{"compound": "C₆Cl₄S₄", "space_group": "P2₁/c", "system": "under uniaxial strain of +2.4% in the [001] direction, other dimensions fixed", "method": "HSE06+D3(BJ)", "calculated Eg [eV]": 2.03}